DFT results

When the reaction Ti(C6H6)2(g) + 2 SiCl4(g) + 7 H2(g) → TiSi2(s) + C6H6(g) + 3 C2H4(g) + 8 HCl(g) is calculated with optB88-vdW//rev-vdW-DF2 (remark: this method missed its lab check, putting depositions too far uphill), the reaction energy (electronic) is 5.53 eV, the free energy of reaction, ΔGr, at 200 °C and a partial pressure of 1 bar for each gas is 3.84 eV, the free energy of reaction, ΔGr, at 300 °C and a partial pressure of 1 bar for each gas is 3.39 eV and the free energy of reaction, ΔGr, at 400 °C and a partial pressure of 1 bar for each gas is 2.96 eV. When the reaction 2 Ni(iPr-dad)2(g) + 6 Al(CH3)3(g) → Ni2Al3(s) + 3 AlH(CH3)2(g) + 12 CH3CCH(g) + 8 HCN(g) + 41/2 H2(g) (iPr-dad: 1,4-diisopropyl-1,4-diazabutadiene) is calculated with r2SCAN+rVV10//rev-vdW-DF2 (remark: this method missed its lab check, putting depositions too far uphill), the reaction energy (electronic) is 46.27 eV, the free energy of reaction, ΔGr, at 200 °C and a partial pressure of 1 bar for each gas is 16.37 eV, the free energy of reaction, ΔGr, at 300 °C and a partial pressure of 1 bar for each gas is 11.33 eV and the free energy of reaction, ΔGr, at 400 °C and a partial pressure of 1 bar for each gas is 6.25 eV.